DFT results

Formula  Symmetry  Functional  Result
monoclinic BaMnP2O7  P21/c  HSE  calculated bandgap 5.45 eV
orthorhombic Sc5Rh2Ga5  Immm  r²SCAN  per-atom electron population of the occupied Sc(3d) states 1.8; occupied Sc 3d band center relative to the Fermi level -1.74 eV; per-atom electron population of the occupied Rh(4d) states 8.4; occupied Rh 4d band center relative to the Fermi level -2.93 eV; per-atom electron population of the occupied Ga(4s) states 1.2; occupied Ga 4s band center relative to the Fermi level -6.82 eV
cubic UNi2In  Fm-3m  r²SCAN  U-site μ_spin magnitude (incl. SOC) 1.69 μB
orthorhombic Zr3Pd2N  Cmmm  r²SCAN  avg. Bader charge (Zr) 1.48 e; avg. Bader charge (Pd) -1.25 e; avg. Bader charge (N) -1.95 e
tetragonal Mn3Pt  I4/mmm  r²SCAN  real part of the dielectric constant at a wavelength of 633 nm 7.0; imaginary dielectric function ε_2(633 nm) 18
BaIn2Se2S2  Cccm  r2SCAN+rVV10  stiffness matrix element C11 91.2 GPa; stiffness matrix element C12 18.2 GPa; stiffness matrix element C13 20.0 GPa; stiffness matrix element C22 47.8 GPa; stiffness matrix element C23 19.4 GPa; stiffness matrix element C33 51.7 GPa
triclinic CaMoON2  P1  r²SCAN  per-atom electron population of the occupied Mo(4d) states 3.7; VBM-referenced center of mass of the occupied Mo 4d partial DOS -4.28 eV; per-atom electron population of the occupied O(2p) states 5.1; VBM-referenced center of mass of the occupied O 2p partial DOS -3.21 eV; per-atom electron population of the occupied N(2p) states 4.1; VBM-referenced center of mass of the occupied N 2p partial DOS -2.79 eV
orthorhombic Y3Pd2Al9  Immm  r²SCAN  ħω_p (intraband, unscreened) 3.00 eV; unscreened plasma energy (minimum over polarisation directions) 2.49 eV; position of the lowest plasmon resonance 14.84 eV; solar absorptance of an opaque sample 41 %; light transmittance τ_v of a 10 nm layer 18 %; spectral width of the indefinite-permittivity range 0.00 eV